Computed values

| Formula | Case | Functional | Remark | Mean bond length ⟨r⟩ of the stretching bonds [Å] |
|---|---|---|---|---|
| (101)-oriented alpha-cristobalite SiO2 with 4.9 Q3 Si-OH surface sites per nm² | band of the Ta-O stretch of OH bonded to Hf and Ta (one mode per cell) at the reacting site after the step Ta-O-H* + HfCl4 → Ta-O-HfCl3* + HCl (earlier: TaCl5 binds at O-H and loses Cl as HCl, then H2O replaces the grafted group's Cl with OH, releasing HCl (four times)), supercell cross-section 1.6 nm² | PBEsol | the product may have lower forms | 2.084 |